{"formula": "W2S2TeSe", "sg": "Imm2", "xc": "rev-vdW-DF2", "ΔH_mix relative to WSSe (P6̄m2) and WSTe (P6̄m2) [meV per atom]": -1.716}